Simulation summary

Within HSE06, the (100) facet of chondrodite (F2Mg5O8Si2) (Mg-terminated, with F beneath, from the bulk band edges) is found to have an ionization potential (IP) of 7.29 eV.
Within r2SCAN+rVV10, tetragonal Cu2GaInTe4 (101) in No. 121 (terminated by a half layer of In, with Te beneath, from the bulk band edges) is found to have an ionization potential (IP) of 4.99 eV.
Within HSE06, monoclinic Ba2O8Pt3 (111) in No. 12 (O-terminated, with PtO beneath, from the bulk band edges) is found to have an ionization potential (IP) of 5.18 eV.
double perovskite InNbO6Sr2 (001) in No. 14 (terminated by 2 O, with InNb beneath, from the bulk band edges) was studied in HSE06, where its ionization potential (IP) equals 6.94 eV.